Computed values

| crystal | symmetry | functional | result |
|---|---|---|---|
| cubic Fe4ScZr | No. 216 | r2SCAN+DMFT at 600 K with a fixed double counting | magnetic ions' share of the states at the poorer edge of the gap by DMFT, taken as 0 if there is no gap or a wide band sets it 0.00 %; mean lasting moment of the Fe atoms by DMFT 0.86 μB |
| calcium ferrite-type NaO4Rh2 | - | r2SCAN+DMFT at 600 K | magnetic ions' share of the states at the poorer edge of the gap by DMFT, taken as 0 if there is no gap or a wide band sets it 0.00 % |